DFT results

| compound | space group | case | theory | remark | result |
|---|---|---|---|---|---|
| VWS3Te | P3m1, trigonal | - | DFT-PBE | - | magnetization M 0.1 Bohr magnetons per atom |
| WCrO4 | Immm, orthorhombic | - | PET-OMat-S (machine-learned potential) | doubtful: it relaxed to a cell whose proportions differ from the given one's by over 8% | bulk modulus B0 205 GPa |
| ZrSiO4 | P321 | on the lattice of GeSiO4 | DFT-r2SCAN | - | mean nearest-neighbour distance 1.709 Å; ⟨dNN⟩ (Zr site, 4-fold coordination) 1.901 Å |
| Ga5AsSb4 | R3m | - | WC | - | formation energy -0.1 eV atom⁻¹ |
| L12 LaTl3 | Pm-3m | - | PET-OMat-S (machine-learned potential) | - | volume 30 Å^3/atom |
| PbGeAs2 | R3m | - | DFT (LDA) | - | volume 29 Å^3/atom |
| NbBGe2 | P3m1 | on the lattice of VBGe2 | PET-OMat-S (machine-learned potential) | without LO-TO splitting | maximum zone-center phonon frequency (no LO-TO splitting) 363 cm-1 |
| MnFe2 | Cmmm | +1% biaxial strain in the (001) plane | MEAM (force field) | - | energy difference ΔE with respect to the unstrained lattice 2.258 meV atom⁻¹; mean in-plane stress (negative in compression) 2.972 GPa |
| ordered W0.25Mo0.75N | P3m1, trigonal | -0.8% biaxial strain in the (0001) plane | DFT (LDA) | - | volume 10 Å^3/atom |
| Sn3Ge | P-4m2 | - | DFT-PBE | - | lattice parameter a 4.551 Å; c lattice constant 6.448 Å; density ρ 5.332 g/cm³; mean nearest-neighbour distance 2.760 Å; smallest first-neighbour distance of tin 2.730 Å; longest Sn–X distance (X = first-shell neighbor) 2.849 Å |
| SnSiO4 | I41/amd | - | DFT-PBEsol | without LO-TO splitting | maximum zone-center phonon frequency (no LO-TO splitting) 983 cm-1 |
| Hf3NbSe8 | - | ultrathin sheet | DFT-r2SCAN | - | DOS near EF (about ±0.2 eV) 0.399 states/eV per atom |